[DFT (PBEsol)] KCrAs (P4/nmm): V/N = 26.8 A^3/atom
[PBE+U] ordered ZnS₀.₅Se₀.₅ (P3m1), +1% biaxial strain in the (0001) plane: V/N = 21.8 A^3/atom
[DFT (PBE)] TiSi₂TaC₄ (P3m1), +0.8% biaxial strain in the (11-20) plane: V/N = 12.3 A^3/atom
[DFT-LDA] ordered Sn₀.₂₅Si₀.₇₅ (R3m): V/N = 23.1 A^3/atom
[r2SCAN meta-GGA] La₂MnCoPb₂ (P-4m2) (remark: doubtful): V/N = 26.7 A^3/atom
[BLYP] Ga3PAs2 (Imm2): V/N = 24.0 A^3/atom
[vdW-DF-cx] VS₂ (P-3m1): V/N = 16.6 A^3/atom
[vdW-DF-cx] InSe (P6₃/mmc): V/N = 25.8 A^3/atom